First-principles data

| Formula | Symmetry | Case | Method | Sn IS vs. CaSnO3 or SnO2 [mm/s] | QS(Sn) [mm/s] | Principal EFG component Vzz at the Sn site [×10²¹ V/m²] | Asymmetry parameter of the electric field gradient at Sn |
|---|---|---|---|---|---|---|---|
| LaPd5Sn2 | Immm, No. 71 | 119Sn Mössbauer spectrum | r²SCAN | 1.80 | 1.99 | -24.0 | 0.10 |